When an O3≡Si• dangling bond near the SiO2/Si(001) interface (3.1 Å into the amorphous SiO2 from interface 1) is calculated with HSE06 (remark: one site in one model; this method missed its lab check), the E(+1/0) − EV, with EV of Si is 0.26 eV.